We ran r2SCAN+U on monoclinic Ba2LaFeO5 (space group P2_1/c, No. 14) and found that its bulk modulus is 71 GPa. When tetragonal Sc2AuGe2 (space group P4/mbm, No. 127) is calculated with r2SCAN, the bulk modulus is 107 GPa. When CsCl-type LaZn (space group Pm-3m) is calculated with r2SCAN, the bulk modulus is 50 GPa. When hexagonal NbPdS2 (space group P6_3/mmc, No. 194) is calculated with r2SCAN, the bulk modulus is 114 GPa. We ran r2SCAN on orthorhombic AgCu2PS4 (space group Pmn2_1, No. 31) and found that its bulk modulus is 77 GPa. When orthorhombic Ba2MnScTe5 (space group Cmc2_1, No. 36) is calculated with r2SCAN+rVV10, the bulk modulus is 33 GPa. When Y4Ga3Al (space group Pmm2) is calculated with r2SCAN, the bulk modulus is 70 GPa. When monoclinic ScZr6Rh2 (space group C2/m, No. 12) is calculated with r2SCAN, the bulk modulus is 100 GPa. We ran r2SCAN on Sc4AgAu3 (space group R-3m) and found that its bulk modulus is 108 GPa. When orthorhombic LuCoGe (space group Pnma, No. 62) is calculated with r2SCAN, the bulk modulus is 108 GPa. When orthorhombic BiCuOS (space group C222_1, No. 20) is calculated with r2SCAN, the bulk modulus is 58 GPa. We ran r2SCAN on hexagonal Dy3NiGaSe7 (space group P6_3, No. 173) and found that its bulk modulus is 58 GPa. When monoclinic CoNi2 (space group P2_1/m, No. 11) is calculated with r2SCAN, the bulk modulus is 222 GPa. We ran r2SCAN on delafossite CuRhO2 (space group R-3m) and found that its bulk modulus is 184 GPa. When orthorhombic YZrCo2Al (space group Imm2, No. 44) is calculated with r2SCAN, the bulk modulus is 107 GPa. When rhombohedral Mg3Cu8Ge (space group R3m, No. 160) is calculated with r2SCAN, the bulk modulus is 110 GPa. When TiTa2Si (space group Cmcm) is calculated with r2SCAN, the bulk modulus is 180 GPa. When Cs2KPaSe4 (space group P2/m) is calculated with r2SCAN+rVV10, the bulk modulus is 27 GPa. When tetragonal Y4Au3In (space group P4/mmm, No. 123) is calculated with r2SCAN, the bulk modulus is 84 GPa. When MnC4H4O4·4H2O (space group P-1) is calculated with r2SCAN+U+rVV10, the bulk modulus is 36 GPa. We ran r2SCAN on orthorhombic Ca3Zn3Ga2 (space group Cmcm, No. 63) and found that its bulk modulus is 48 GPa. We ran r2SCAN on cubic YAgGe (space group F-43m, No. 216) and found that its bulk modulus is 83 GPa. When rhombohedral CaLa2Ag2Al7 (space group R-3m, No. 166) is calculated with r2SCAN, the bulk modulus is 74 GPa. We ran r2SCAN+rVV10 on monoclinic NaRuH2Cl8 (space group C2/m, No. 12) and found that its bulk modulus is 12 GPa. We ran r2SCAN on tetragonal Pt2CuAl (space group I4/mmm, No. 139) and found that its bulk modulus is 217 GPa. When monoclinic C5H11MnNO6 (space group Cc, No. 9) is calculated with r2SCAN+U+rVV10, the bulk modulus is 26 GPa. We ran r2SCAN on orthorhombic Ca6Au5Ga (space group Immm, No. 71) and found that its bulk modulus is 54 GPa. When gamma-LiBO2 is calculated with r2SCAN, the bulk modulus is 172 GPa. When BaSr6Ca (space group C2/m) is calculated with r2SCAN, the bulk modulus is 12 GPa. When BaMgIn2Al (space group I-4m2) is calculated with r2SCAN, the bulk modulus is 43 GPa. When TiNbMnRu (space group P4mm) is calculated with r2SCAN, the bulk modulus is 227 GPa. We ran r2SCAN on Hf2C (space group R-3m) and found that its bulk modulus is 141 GPa.